{"compound": "SiO2/Si(001) (model 2)", "system": "Si dangling bond (backed by three Si, a centre of the Pb family) near the interface, 1.2 Å into the Si from interface 2, total charge 0, reaction: Si-H + H′2 → Si-H′ + HH′", "method": "HISS + transition-state theory with a kT/h prefactor", "remark": "one path at one site in one model; the same calculation in HSE06 missed its lab check", "log10 of the zero-point-corrected reverse rate per second (at 125 °C)": -20.8, "log10 of the zero-point-corrected reverse rate per second (at 400 °C)": -6.8}
{"compound": "near-interface regular Si–O bond, a-SiO2 on a-InGaZnO4", "system": "0.1 Å into the amorphous InGaZnO4 from interface 2, total charge 0, reaction: Si-O + H2O → Si-OH + H-O", "method": "HISS + transition-state theory with a kT/h prefactor", "remark": "one path at one site in one model; the products have a lower arrangement; not checked against measurements", "log10 of the zero-point-corrected reverse rate per second (at 125 °C)": -1.4, "log10 of the zero-point-corrected reverse rate per second (at 400 °C)": 4.7}
{"compound": "oxygen vacancy (V_O) in the vicinity of the Si4O5N2/Si(001) interface", "system": "0.3 Å into the amorphous Si4O5N2 from interface 1, total charge +1, reaction: Si-H-Si → Si-Si + H on a nearby anion", "method": "HISS + transition-state theory with a kT/h prefactor", "remark": "one path at one site in one model; an end point may not be fully relaxed; more than one step, with one saddle converged; the products have a lower arrangement; not checked against measurements", "log10 of the zero-point-corrected reverse rate per second (at 125 °C)": 7.2, "log10 of the zero-point-corrected reverse rate per second (at 400 °C)": 9.8}
{"compound": "dangling bond of C3≡Si• type near the SiO2 interface with both polar faces of 4H-SiC (model 3)", "system": "0.6 Å into the 4H-SiC from interface 1, the Si face, (0001), of 4H-SiC against SiO2, total charge 0, reaction: Si• + H2 → Si-H + H", "method": "HSE06 + transition-state theory with a kT/h prefactor", "remark": "one path at one site in one model; the released atom ends up bonded, not free; this method missed its lab check", "log10 of the zero-point-corrected reverse rate per second (at 125 °C)": -12.9, "log10 of the zero-point-corrected reverse rate per second (at 400 °C)": -2.1}
{"compound": "an O vacancy near the interface of amorphous Al2O3 on bixbyite In2O3(001)", "system": "0.0 Å into the amorphous Al2O3 from interface 2, total charge +1, reaction: H in the O vacancy → the vacancy + H on a nearby anion", "method": "HISS + transition-state theory with a kT/h prefactor", "remark": "one path at one site in one model; the products have a lower arrangement; not checked against measurements", "log10 of the zero-point-corrected reverse rate per second (at 125 °C)": 0.8, "log10 of the zero-point-corrected reverse rate per second (at 400 °C)": 6.0}
{"compound": "near-interface oxygen vacancy in a-Al2O3/a-InGa3Zn2O8", "system": "0.4 Å into the amorphous Al2O3 from interface 2, total charge +1, reaction: H in the O vacancy → the vacancy + H on a nearby anion", "method": "HISS + transition-state theory with a kT/h prefactor", "remark": "one path at one site in one model; the products have a lower arrangement; not checked against measurements", "log10 of the zero-point-corrected reverse rate per second (at 125 °C)": 10.2, "log10 of the zero-point-corrected reverse rate per second (at 400 °C)": 11.5}
{"compound": "O vacancy near the interface of HfO2/SiO2 on the Si(001) substrate", "system": "2.6 Å into the amorphous SiO2 from interface 1, the upper (001) face of Si against SiO2, total charge 0, reaction: among the atoms of Si-Si + HF, a step that breaks F-H and forms Hf-O, O-Hf, Si-H and Si-F", "method": "HSE06 + transition-state theory with a kT/h prefactor", "remark": "one path at one site in one model; a more direct path may be much lower; not checked against measurements", "log10 of the zero-point-corrected reverse rate per second (at 125 °C)": -43.2, "log10 of the zero-point-corrected reverse rate per second (at 400 °C)": -20.1}